Calculated properties

Calculations on neutral $\mathrm{V_{Ga}}$ (site 1 of 6) in ordered In$_{0.125}$Ga$_{0.75}$Al$_{0.125}$N [P3m1] (48-atom cell, from the pure elements) with DFT (PBEsol) yield an energy of formation of 7.62 eV. With DFT (PBEsol), we obtain for a neutral O vacancy (site 1 of 3) in NiSiO3 [C2/c] (40-atom cell, from the pure elements) an energy of formation of 4.09 eV. With r2SCAN+SOC, we obtain for neutral $\mathrm{Y_{Sc}}$ in Sc$_2$Y$_2$Ge$_2$N [I4/mmm] (35-atom cell, from the pure elements) an energy of formation of 0.85 eV. Calculations on neutral $\mathrm{V_{Sr}}$ (site 2 of 2) in LaSr$_2$NaS$_4$ [P2/m] (32-atom cell, from the pure elements) with MACE-MPA-0 (machine-learned potential) yield an energy of formation of 5.60 eV. With HSE06+D3(BJ), we obtain for neutral $\mathrm{V_{Se}}$ (site 3 of 3) in ordered PtS$_{0.8}$Se$_{1.2}$ [P-3m1] (60-atom cell, from the pure elements) (remark: doubtful: it includes the strain energy of another functional's geometry) an energy of formation of 2.48 eV. Calculations on neutral $\mathrm{In_{i}}$ in In$_5$AgY$_3$ [P31m] (27-atom cell, from the pure elements) with r2SCAN meta-GGA yield an energy of formation of 2.58 eV. With HSE06+D3(BJ), we obtain for neutral $\mathrm{Vac_{V}}$ in SnVS$_3$Te [P3m1] (24-atom cell, from the pure elements) (remark: doubtful: it includes the strain energy of another functional's geometry) an energy of formation of 3.78 eV. With vdW-DF, we obtain for neutral $\mathrm{V_{N}}$ (next to 4 In) in GaIn$_5$N$_6$ [P2] (24-atom cell, from the pure elements) (remark: doubtful: it includes the strain energy of another functional's geometry) an energy of formation of 1.38 eV. Calculations on neutral interstitial Ta (Ta_i) in Hf2Ta2SSe7 [P3m1] (pure-element reservoirs, 36-atom supercell) with r2SCAN+D3(BJ) yield an energy of formation of 1.06 eV. Calculations on neutral $\mathrm{Au_{Bi}}$ (next to 6 Au and 1 Ge) in Au$_4$GeBi$_2$ [P2$_1$/m] (28-atom cell, from the pure elements) with r2SCAN meta-GGA (remark: doubtful: it includes the strain energy of another functional's geometry) yield an energy of formation of 0.17 eV. Calculations on neutral $\mathrm{V_{Se}}$ in FeRbSe$_2$ [C2/c] (32-atom cell, from the pure elements) with MACE-MPA-0 (machine-learned potential) yield an energy of formation of 1.67 eV. With HSE06 hybrid DFT, we obtain for neutral $\mathrm{V_{Zr}}$ in Ti$_3$ZrC$_3$N [R3m] (32-atom cell, from the pure elements) (remark: doubtful: it includes the strain energy of another functional's geometry) an energy of formation of 7.00 eV. With r2SCAN+SOC, we obtain for a neutral H interstitial in IrPt3 [Pm-3m] (32-atom cell, Ir-rich) an energy of formation of 0.74 eV. Calculations on neutral $\mathrm{V_{Mg}}$ in AgMgBa [I4/mmm] (30-atom cell, from the pure elements) with r2SCAN meta-GGA yield an energy of formation of 0.84 eV. With r2SCAN meta-GGA, we obtain for neutral $\mathrm{V_{B}}$ in Ir$_3$B$_2$ [Fdd2] (30-atom cell, Ir-rich) an energy of formation of 1.48 eV. With HSE06 hybrid DFT, we obtain for a neutral Ba vacancy (9-fold site) in Ba8IrO2 [P-1] (33-atom cell, from the pure elements) (remark: doubtful: it includes the strain energy of another functional's geometry) an energy of formation of 1.70 eV. With HSE06 hybrid DFT, we obtain for neutral $\mathrm{Au_{Cu}}$ in Sn$_3$CuAu [P-1] (30-atom cell, from the pure elements) (remark: doubtful: it includes the strain energy of another functional's geometry) an energy of formation of -0.19 eV. With r2SCAN meta-GGA, we obtain for neutral $\mathrm{C_{Al}}$ in AlMoTiC [P6$_3$mc] (32-atom cell, from the pure elements) an energy of formation of 4.47 eV. With vdW-DF2, we obtain for neutral $\mathrm{V_{Au}}$ (next to 1 Au, 12 Ni and 3 Sc) in Au$_3$Ni$_8$Sc [R3m] (36-atom cell, from the pure elements) (remark: doubtful: it includes the strain energy of another functional's geometry) an energy of formation of 0.52 eV. With r2SCAN+rVV10, we obtain for a neutral B interstitial in Ti3SiCN [P-3m1] (48-atom cell, from the pure elements) (remark: doubtful) an energy of formation of 0.85 eV. Calculations on a neutral Ni vacancy in Mg2Ni3In [P63/mmc] (36-atom cell, from the pure elements) with DFT (PBEsol) yield an energy of formation of 1.14 eV. Calculations on neutral $\mathrm{V_{As}}$ (site 2 of 3) in In$_6$NAs$_5$ [Cm] (36-atom cell, from the pure elements) with r2SCAN meta-GGA yield an energy of formation of 2.24 eV. With r2SCAN+SOC, we obtain for neutral $\mathrm{V_{Ge}}$ in Al$_3$RhLa$_3$Ge$_2$ [P31m] (27-atom cell, from the pure elements) an energy of formation of 2.17 eV. Calculations on a neutral I vacancy in Sr2CuO2ClI [I4mm] (35-atom cell, from the pure elements) with r2SCAN meta-GGA yield an energy of formation of 1.59 eV.